Calculated properties

| Formula | Symmetry | System | Theory | Remark | Hole barrier height from rutile TiO2 (HSE06) [eV] |
|---|---|---|---|---|---|
| scheelite-type silver pertechnetate | I41/a | (112)-oriented surface | band alignment (HSE06, as a correction to r²SCAN+rVV10) | about 0.6 eV less on a face of like energy | -0.31 |
| trigonal strontium bismuth oxide SrBi2O6 | P-31m | (0001)-oriented surface | band alignment (HSE06, as a correction to r²SCAN+rVV10) | about 1.9 eV more on a face of like energy | -1.75 |